* SnZrS<sub>4</sub> (space group #156): HSE06@PBE calculated smallest direct gap 2.508 eV
* strontium titanium trioxide (SrTiO<sub>3</sub>) (space group #160): GW (G₀W₀@PBE) calculated smallest direct gap 3.933 eV [experimental value: SrTiO3 (Pm-3m): smallest direct gap = 3.74 eV (photoelectrolysis quantum efficiency)]
* CsAgO (space group #139), I4/m starting geometry: HSE06@PBE calculated smallest direct gap 2.954 eV
* KLaHf<sub>2</sub>O<sub>6</sub> (space group #121), -1.5% [001] uniaxial strain: vdW-DF calculated smallest direct gap 3.717 eV
* ScInN<sub>2</sub> (space group #156), biaxial ε<sub>∥</sub> = -3%, (0001) plane: PBE calculated smallest direct gap 1.402 eV
* Re<sub>3</sub>S<sub>4</sub>Cl (space group #2), biaxial ε<sub>∥</sub> = -3%, (001) plane: LDA calculated smallest direct gap 1.064 eV
* SnSi7 (space group P-43m): r2SCAN calculated smallest direct gap 0.386 eV
* Sc<sub>2</sub>Ga<sub>2</sub>AlN<sub>5</sub> (space group #12), in the unit cell of Sc<sub>2</sub>In<sub>2</sub>AlN<sub>5</sub>: mBJ calculated smallest direct gap 2.333 eV
* InGaSe<sub>2</sub> (space group #164), biaxial ε<sub>∥</sub> = +1.2%, (0001) plane: PBE+D3(BJ) calculated smallest direct gap 0.180 eV
* anatase titanium(IV) oxide, biaxial ε<sub>∥</sub> = +1.5%, (001) plane: r2SCAN0 calculated smallest direct gap 4.968 eV [experimental value: unstrained TiO2 (anatase, I41/amd): smallest direct gap = 3.5 eV]
* alpha-trigermanium tetranitride, +2.4% [0001] uniaxial strain: LDA calculated smallest direct gap 2.401 eV
* Pb4SSeTe2 (space group R3m), +2% biaxial strain in the (0001) plane: LDA calculated smallest direct gap 0.333 eV